Simulation summary

We ran PBEsol on Cu replacing Ag (CuAg) in ScPd2Ag (space group P4/mmm) (1 of 8 replaced) and found that its N(E) within ~0.4 eV of EF is 0.475 states/eV per atom.

When Sc replacing Pt (ScPt) (4-fold site) in Pt2Si (space group P31m) (1 of 18 replaced) is calculated with HSE06, the N(E) within ~0.4 eV of EF is 0.174 states/eV per atom.